Computed values

Calculations on Ta$_{\mathrm{Hf}}$ in ordered Hf$_{0.5}$Zr$_{0.5}$O$_{2}$ (Pc) (polar orthorhombic phase, Hf and Zr in alternate (001) planes, charge -1, spin 1, about C1 symmetry, nucleus: Zr with 7 O at 2.05 to 2.33 Å, 3.36 Å from the atom with the most spin) with r2SCAN on HSE06 geometries (remark: hardly checked against measurements for such a metal; the isotropic part is numerically unsure by about 3 MHz; the isotropic part lacks core polarization; in a test radical the isotropic part was over 25% off the all-electron value) yield an isotropic component of the ⁹¹Zr hyperfine tensor of 5.05 MHz.
With ωB97M-V//ωB97X-D3(BJ), we obtain for the reactant complex of the gas-phase ligand exchange AlH(C2H5)2 + AlH3 → AlH2(C2H5) + AlH2(C2H5) (singlet) (remark: not checked against measurements) a ΔH(298 K) relative to separated reactants of -142.8 kJ mol⁻¹.
With RPBE//rev-vdW-DF2, we obtain for the reaction ScCp2Cl* → ScCpCl* + (Cp)* on Al/Sc-terminated Al3Sc(111) precovered with 10.3 Sc per nm² (2.03 nm² cell) (remark: the program warned about an electronic state; an adsorbed state may be short-lived; it may split as it lands; DFT didn't follow the whole path) an intrinsic activation energy of the surface step, from the adsorbed reactant of 0.66 eV.
Calculations on the Pd impurity on the (111) surface of Cu (Fm$\bar{3}$m) (unreconstructed, with the B step (close-packed, with a triangular microfacet), on the vicinal (332) surface with terraces 11.7 Å wide, one Pd per 7.6 Å of step, with Pd in place of a top-layer Cu atom at the step's foot) with DFT (PBEsol) (remark: converged only to about 0.04 eV) yield a work function change relative to the clean surface of 0.03 eV.
With r2SCAN ΔSCF on r2SCAN+rVV10 geometries, we obtain for an I atom (bonded to Hf of the surface) of intact adsorbed SiI4 on hydroxylated monoclinic HfO2(-111), with 2.3 terminal OH and 2.3 bridging OH per nm² (coverage 0.76 per nm²) (remark: not checked against measurements; partly dissociated, with a bond stretched by over 18%; at best metastable, as a reacted form is lower) an I 3d5/2 core-level shift (CLS) from the line of I bound to Si in gas-phase SiI$_{4}$ of -2.50 eV, an initial-state component of the I 3d5/2 binding energy shift with respect to I bound to Si in gaseous SiI$_{4}$ of -1.30 eV and an I 3d5/2 BE shift due to final-state effects, referenced to I bound to Si in SiI$_{4}$ vapor of -1.20 eV.
Calculations on interstitial Zn near the interface of amorphous SiO2 on amorphous InGaZnO4 (model 2) (3.9 Å into the amorphous SiO2 from interface 2, bonded to 3 O at charge +2, unbonded at charge 0, Fermi level at the VBM of amorphous InGaZnO4, against hcp Zn) with HISS (remark: one site in one model; a hybrid's energy for a metal is a doubtful reference; not checked against measurements) yield a formation energy (q = +1) of -2.34 eV and a formation energy (q = 0) of 1.74 eV.
Calculations on a shorted capacitor of wurtzite AlN (0001) between MoSi2(110) electrodes (8 cation planes thick, tetragonal MoSi2 strained to fit the film, abrupt single-domain model, polarized from bottom to top, with one N vacancy in the outermost layer at the bottom interface, one per 75 Å², neutral cell, planes counted from the interface that the polarization points away from) with r2SCAN+rVV10 (remark: not checked against measurements; an electrode reconstructed) yield a layer-projected DOS at the Fermi energy, cation layer 7 of 0.0067 per eV per cation and a layer-projected DOS at the Fermi energy, cation layer 8 of 0.021 per eV per cation.
Calculations on an O atom (bonded to 1 In, 1 Ga and 2 Zn; 3.46 Å from the defect) at an O vacancy with one H 4.0 Å away (charge -1; as H on metal; the missing O was bonded to 2 Ga and 2 Zn; the metals nearest to the vacant site are Ga at 1.3 Å, Zn at 1.8 Å, Zn at 2.0 Å, Zn at 3.1 Å and Ga at 3.6 Å) in non-crystalline In–Ga–Zn oxide with [In]:[Ga]:[Zn] = 1:3:6 with HSE06 on r2SCAN geometries (remark: such values missed their lab check; a learned potential made the glass; metals trap two of the electrons, and in HSE06 such forms are almost never as stable as charge +1; includes a lasting rearrangement of the glass; the sign means little, as η is near 1) yield a ¹⁷O C_Q of -1.03 MHz.
With DFT (r2SCAN), we obtain for Ar trapped at a vacancy of C in Ti2AlC (P63/mmc) (Ar next to 6 Ti) a Bader charge on Ar of -0.57 e and a volume of the Ar atom's Bader basin of 14.6 Å^3.
Calculations on an O atom (bonded to 1 Al at 1.76 Å, 1 Zn at 2.00 Å and 1 In at 2.11 Å; 2.4 Å from the defect's centre; 1.8 Å into the amorphous InGa3Zn2O8 from the interface) at N on O's site with added H (charge +4; spin moment 2 μB; 0.4 Å into the amorphous InGa3Zn2O8 from the interface) in a stack of amorphous Al$_{2}$O$_{3}$/amorphous InGa$_{3}$Zn$_{2}$O$_{8}$ heterostructure with PBEsol ΔSCF on HSE06 geometries (remark: atoms' shifts narrowly missed their lab check; one small model of the interface; includes a wider rearrangement of the stack; an unsure alignment) yield an O 1s core-level shift in the initial-state approximation, with respect to the same atom in the absence of the defect of 0.81 eV and a ΔE$_{B}$^final(O 1s), screening term only, vs. the same atom without the defect of -0.15 eV.
With DFT (r2SCAN), we obtain for an O atom (bonded to 2 In and 1 Ga; 2.74 Å from the defect) at an O vacancy (charge +2; the missing O was bonded to 1 In and 2 Ga; nearest metals Ga at 1.8 Å, Ga at 2.3 Å, In at 2.5 Å, In at 3.1 Å and In at 3.4 Å) in amorphous In-Ga mixed oxide with a molar In-to-Ga ratio of 1:1 (remark: such values missed their lab check; a learned potential made the glass) a ¹⁷O C_Q of 4.94 MHz and an asymmetry parameter of the nuclear quadrupole interaction of 0.26.
With r2SCAN+rVV10, we obtain for the band of the Si-N stretch of NH2 bonded to Si (mixed with the motion of the slab's own bonds; one mode per cell) at the reacting site before the step N-H* + SiHCl3 → N-SiHCl2* + HCl on (0001)-oriented β-Si$_{3}$N$_{4}$ with 6.0 NH$_{2}$ and 6.0 NH surface species per nm² (1.5 nm² cell) an avg. bond length (stretching bonds) of 1.728 Å, a Cartesian interatomic force constant along the bond of 20.2 eV/Å² and a contribution of the assigned motion to the band of 79 %.
With r2SCAN ΔSCF on HSE06 geometries, we obtain for a Zr atom (bonded to 5 O at 2.01 to 2.33 Å and 1 Hf at 3.63 Å; 1.9 Å from the defect's centre; 3.7 Å into the amorphous Hf0.5Zr0.5O2 from the interface) at an O vacancy (charge 0; 2.7 Å into the amorphous Hf0.5Zr0.5O2 from the interface) in a stack of amorphous Hf$_{0.5}$Zr$_{0.5}$O$_{2}$/amorphous SiO$_{2}$ heterostructure (remark: atoms' shifts narrowly missed their lab check; one small model of the interface) a Zr 3d chemical shift from the average binding energy in the bulk-like region of the amorphous Hf$_{0.5}$Zr$_{0.5}$O$_{2}$ in the absence of the defect of -0.98 eV.
With G0W0@ωB97X-D3(BJ)//ωB97X-D3(BJ), we obtain for gaseous HfO(OH) (name: hydroxooxohafnium) (remark: not checked against measurements) a negative of the energy of occupied level 1 relative to vacuum, counted from the highest, degenerate levels grouped of 7.5 eV, a negative of the energy of occupied level 2 relative to vacuum, counted from the highest, degenerate levels grouped of 10.8 eV, a negative of the energy of occupied level 3 relative to vacuum, counted from the highest, degenerate levels grouped of 10.9 eV, a negative of the energy of occupied level 4 relative to vacuum, counted from the highest, degenerate levels grouped of 12.4 eV, a negative of the energy of occupied level 5 relative to vacuum, counted from the highest, degenerate levels grouped of 12.6 eV and a negative of the energy of occupied level 6 relative to vacuum, counted from the highest, degenerate levels grouped of 16.9 eV.
With HSE06 ΔSCF on r2SCAN+rVV10 geometries, we obtain for a surface As atom (bonded to 3 Ga, and to Ti of the adsorbate; 0.4 Å below the adsorbate-free surface's top heavy atom) beside intact adsorbed TiCl4 on bare GaAs(110) surface (coverage 0.74 per nm²) (remark: its lab check passed, but had no case like this) an As 3d5/2 relative binding energy (substrate line set to zero) of 0.21 eV.
Calculations on the O$_{\mathrm{N}}$-Zr$_{\mathrm{Al}}$ complex in wurtzite AlN (P6$_{3}$mc) (charge +1, spin 1/2, about Cs symmetry, nucleus: N with 3 Al at 1.87 to 1.88 Å and 1 Zr at 2.21 Å, 2.21 Å from the atom with the most spin) with DD-PBE0 on HSE06 geometries yield an a$_{iso}$(¹⁴N) of -2.54 MHz, a ¹⁴N anisotropic hyperfine constant b (A∥ = a + 2b) of 1.88 MHz, a ¹⁴N nuclear quadrupole coupling constant of 0.36 MHz and a Voronoi atomic spin population ρ of 0.055 electrons.